Simulation summary

compound & case & method & remark & result \\
\hline
N on Si's site near the interface of pseudomorphic Si0.75Ge0.25 on Si(001) & 0.3 Å into the Si from interface 1, at a site bonded to 4 Si & HSE06 & one site in one model; this method missed its lab check; includes rebonding & vertical CTL from q = +1 to q = 0 with respect to the Si₀.₇₅Ge₀.₂₅ VBM 0.49 eV; structural relaxation energy after vertical charging, q = +1 to q = 0 0.36 eV; vertical CTL from q = 0 to q = +1 with respect to the Si₀.₇₅Ge₀.₂₅ VBM -0.26 eV; structural relaxation energy after vertical charging, q = 0 to q = +1 0.39 eV; mass-weighted distortion ΔQ (+1/0) 5.4 amu^½ Å \\
interstitial O near the interface of SiO2 on Si0.75Ge0.25(110) strained to Si & 0.3 Å into the Si0.75Ge0.25 from interface 1, bonded to 2 Si at charge 0, bonded to 2 Si at charge -2 & HSE06 & one site in one model; one charge is only metastable; its rebonding leaves an atom further out short of a bond; this method missed its lab check & vertical CTL from q = -1 to q = -2 with respect to the Si₀.₇₅Ge₀.₂₅ VBM 1.15 eV; structural relaxation energy after vertical charging, q = -1 to q = -2 0.23 eV; vertical CTL from q = -2 to q = -1 with respect to the Si₀.₇₅Ge₀.₂₅ VBM 0.70 eV; structural relaxation energy after vertical charging, q = -2 to q = -1 0.22 eV; mass-weighted distortion ΔQ (-1/-2) 1.4 amu^½ Å \\